Calculated properties

[r2SCAN+rVV10] Ba₆SbP₂Cl₃ (space group C2/m): per-atom electron population of the occupied Ba(5p) states = 6.0, mean energy of the filled barium 5p states measured from the valence band edge = -13.33 eV, per-atom electron population of the occupied Sb(5s) states = 1.8, mean energy of the filled antimony 5s states measured from the valence band edge = -7.47 eV, per-atom electron population of the occupied Sb(5p) states = 5.0, mean energy of the filled antimony 5p states measured from the valence band edge = -0.65 eV
[r2SCAN+rVV10] C₂₄H₃₂N₆NiO₁₂ (space group P1̄): per-atom electron population of the occupied C(2p) states = 2.4, mean energy of the filled carbon 2p states measured from the valence band edge = -5.93 eV, per-atom electron population of the occupied O(2p) states = 4.7, mean energy of the filled oxygen 2p states measured from the valence band edge = -4.26 eV